First-principles data

With r2SCAN+U, with PBEsol+U's ε∞, we obtain for fingerite (V6Cu11O26) a highest vibration at Γ, with the longitudinal shift of 995 cm⁻¹ and a static birefringence of 1.09.